{"formula": "4H-SiC", "sg": "P63mc", "case": "O on C's site, 4H polytype, charge +2, on the C site with 4 Si at 1.88 to 1.90 Å", "xc": "DFT (r2SCAN)", "remark": "such values missed their lab check", "initial-state C 1s binding-energy shift from the perfect crystal (mean over 12 atoms 3.1 Å from the defect's centre) [eV]": 0.97}